Computed values

Compound	Case	Functional	Remark	Result
gaseous MgCp(tBu)	name: (tert-butyl)(cyclopentadienyl)magnesium	PBE0-D3(BJ)//ωB97X-D3(BJ)	not checked against measurements; the ion is at best metastable	adiabatic electron affinity 0.11 eV; anion vertical detachment energy 0.58 eV
gaseous Hf(NMe2)3(O2CH)	name: tris(dimethylamido)(formato)hafnium	r2SCAN-D4//ωB97X-D3(BJ)	not checked against measurements; the ion is at best metastable	adiabatic electron affinity 0.00 eV; anion vertical detachment energy 1.55 eV
gaseous MoO2	name: molybdenum dioxide	ωB97M-V//ωB97X-D3(BJ)	-	adiabatic electron affinity 2.09 eV
gaseous BMe(Me-amd)	name: (N,N'-dimethylacetamidinato)(methyl)boron	ωB97M-V//ωB97X-D3(BJ)	not checked against measurements	adiabatic electron affinity 0.12 eV
gaseous WO3	name: tungsten trioxide	r2SCAN-D4//ωB97X-D3(BJ)	-	adiabatic electron affinity 3.39 eV
gaseous SnF4(C2H4)	name: (ethylene)tetrafluorotin	r2SCAN-D4//ωB97X-D3(BJ)	not checked against measurements; another form is lower in this method	adiabatic electron affinity (the anion is in loosely held pieces) 2.24 eV; anion vertical detachment energy (the anion is in loosely held pieces) 3.83 eV
gaseous MgCp(iPr)	name: (cyclopentadienyl)(isopropyl)magnesium	ωB97M-V//ωB97X-D3(BJ)	not checked against measurements; the ion is at best metastable	adiabatic electron affinity -0.11 eV; anion vertical detachment energy 0.33 eV
gaseous BCl2(NiPr2)	name: dichloro(diisopropylamino)borane	ωB97M-V//ωB97X-D3(BJ)	not checked against measurements; the ion is at best metastable; a dipole-bound anion wouldn't show in this basis	adiabatic electron affinity -0.64 eV
gaseous AsMe(NiPr2)	name: (diisopropylamido)(methyl)arsenic	ωB97M-V//ωB97X-D3(BJ)	not checked against measurements	adiabatic electron affinity 0.79 eV
gaseous C(OH)2	name: dihydroxocarbon	B2GP-PLYP-D3(BJ)//ωB97X-D3(BJ)	not checked against measurements; this method's vertical and adiabatic electronic energies are in an impossible order, so at least one is poor	adiabatic electron affinity (the anion is in loosely held pieces) 1.65 eV; anion vertical detachment energy (the anion is in loosely held pieces) 1.14 eV
gaseous InCl3(CO)	name: carbonyltrichloroindium	r2SCAN-D4//ωB97X-D3(BJ)	not checked against measurements; another form is lower in this method	adiabatic electron affinity (the anion is in loosely held pieces) 2.23 eV; anion vertical detachment energy (the anion is in loosely held pieces) 3.48 eV
gaseous Si(OMe)2(dmae)	name: (2-dimethylaminoethoxo)dimethoxosilicon	ωB97M-V//ωB97X-D3(BJ)	not checked against measurements	adiabatic electron affinity (the anion is rearranged) 1.39 eV
gaseous Hf(NMe2)2(SMe)	name: bis(dimethylamido)(methanethiolato)hafnium	ωB97M-V//ωB97X-D3(BJ)	not checked against measurements	adiabatic electron affinity 0.30 eV
gaseous CoBr(CO)3	name: bromotricarbonylcobalt	CCSD(T)//ωB97X-D3(BJ)	not checked against measurements; a large triples correction; a ground state's spin is unsure; spin-contaminated	adiabatic electron affinity 2.24 eV
gaseous Cu(nacnac)(NCMe)	name: (acetonitrile)(N,N'-dimethyl-2,4-pentanediiminato)copper	r2SCAN-D4//ωB97X-D3(BJ)	not checked against measurements; the ion may have a lower form; the ion is at best metastable; a dipole-bound anion wouldn't show in this basis	adiabatic electron affinity -0.23 eV
gaseous Hf(SiH3)(NMe2)3	name: tris(dimethylamido)(silyl)hafnium	PBE0-D3(BJ)//ωB97X-D3(BJ)	not checked against measurements; the ion is at best metastable; a dipole-bound anion wouldn't show in this basis	adiabatic electron affinity -0.18 eV